Calculated properties

ordered Hg0.6Zn0.4Se in Cm, no. 8 by PET-MAD-S 1.6 (machine-learned potential) => energy of formation -0.49 eV per atom
ZrNi3Si2 in C2/m by PBEsol => energy of formation -0.83 eV per atom
ordered PbS0.5Se0.5, isolated sheet by PBEsol => energy of formation -0.43 eV per atom
HfMn4Zn in F-43m, no. 216 by RPA@r²SCAN => energy of formation -0.09 eV per atom